Calculations on K2AgCu2Cl6 (C2/m, no. 12) with HSE06 yield a calculated band gap of 0.00 eV.
With r²SCAN+rVV10, we obtain for CsAgPaS3 (Cmcm, no. 63) a calculated band gap of 0.81 eV.
With r²SCAN+U+rVV10, we obtain for RbBiCo2Cl8 (R-3, no. 148) a calculated band gap of 3.09 eV.
With HSE06, we obtain for Na4TmSc3Se8 (R-3m, no. 166) (remark: 4f levels left out) a calculated band gap of 2.30 eV.
With HSE06, we obtain for BaAg2S2 (Pnma, no. 62) a calculated band gap of 1.38 eV.
Calculations on La2Ir3AgSn4 (P-4m2, no. 115) with HSE06 yield a calculated band gap of 0.00 eV.
With r²SCAN+rVV10, we obtain for C18H10F2N2O (P-1) a calculated band gap of 3.09 eV.
Calculations on Au8AlSn2 (C2/m, no. 12) with r²SCAN yield a calculated band gap of 0.00 eV.
With HSE06, we obtain for Ba2La2NiTe2O12 (R-3, no. 148) a calculated band gap of 4.64 eV.
With HSE06, we obtain for BaCa(CO3)2 (C2/c) a calculated band gap of 6.75 eV.
With HSE06, we obtain for SrMoO3 (C2/m, no. 12) a calculated band gap of 1.05 eV.
Calculations on FrCrV2O7 (P2/c, no. 13) with HSE06 yield a calculated band gap of 3.13 eV.
Calculations on NbI3 (C2/m, no. 12) with r²SCAN+rVV10 yield a calculated band gap of 0.34 eV.
Calculations on Mg2MnHfO6 (R3, no. 146) with HSE06 yield a calculated band gap of 3.61 eV.
With HSE06, we obtain for Sr4CaH10 (R-3m, no. 166) a calculated band gap of 1.59 eV.
Calculations on C5H5Cl2CuNO (P21/c, no. 14) with HSE06 yield a calculated band gap of 3.16 eV.
Calculations on NiFeO3 (R3, no. 146) with HSE06 yield a calculated band gap of 1.55 eV.
With HSE06, we obtain for EuAl2Si2O8 (P-3c1) a calculated band gap of 2.97 eV.
With r²SCAN+U+rVV10, we obtain for Tl2CaMnI6 (R3, no. 146) a calculated band gap of 3.37 eV.
Calculations on Ca3Pd2Al9 (Immm, no. 71) with r²SCAN yield a calculated band gap of 0.00 eV.
With HSE06, we obtain for Au2InSb (P-6m2) a calculated band gap of 0.00 eV.
With r²SCAN, we obtain for K3PaF8 (I4/mmm) a calculated band gap of 5.06 eV.
With HSE06, we obtain for Mg2Mn(PO4)2 (P21/c, no. 14) a calculated band gap of 5.17 eV.
Calculations on Sr2Au3In4Sn (P-4m2, no. 115) with r²SCAN yield a calculated band gap of 0.00 eV.
Calculations on Sr2Au (Cmc21, no. 36) with r²SCAN yield a calculated band gap of 0.00 eV.
With HSE06, we obtain for Cm2Zr2O7 (Fd-3m) a calculated band gap of 4.08 eV.
Calculations on BaAuIn6 (P4/mmm) with r²SCAN yield a calculated band gap of 0.00 eV.
Calculations on SrCrFeP2 (I-4m2, no. 119) with HSE06 yield a calculated band gap of 0.00 eV.
Calculations on Cs2NaPuBr6 (Fm-3m, no. 225) with HSE06 yield a calculated band gap of 3.54 eV.
With HSE06, we obtain for CuRhSe4 (C2/m, no. 12) a calculated band gap of 0.00 eV.
With r²SCAN+rVV10, we obtain for Tl6Se2S (C2/m) a calculated band gap of 0.58 eV.
Calculations on Y2Si4CN6 (P21/c, no. 14) with HSE06 yield a calculated band gap of 4.35 eV.